Computed values

Crystal; Symmetry; System; Functional; Volume per atom [Å^3/atom]
ordered LaPtSi0.5Ge1.5; Amm2; uniaxially strained by -1.5% along [001]; PET-OMat-S (machine-learned potential); 21.0